Simulation summary

tetragonal Pd$_5$Cu$_3$ (space group P4/mmm), using the Au$_5$Cu$_3$ cell parameters by optB88-vdW => density of states within about 0.2 eV of the Fermi level 1.228 states/eV per atom
La2TiZnAs2O2 (space group P-4m2) by DFT (r2SCAN) => density of states within about 0.2 eV of the Fermi level 0.487 states/eV per atom
cubic AuSnSb (space group F$\bar{4}$3m) by DFT (PBEsol) (remark: doubtful) => density of states within about 0.2 eV of the Fermi level 0.315 states/eV per atom
InBi (space group P-6m2) by TPSS => density of states within about 0.2 eV of the Fermi level 0.548 states/eV per atom, mean Fermi velocity 9.589 10⁵ m/s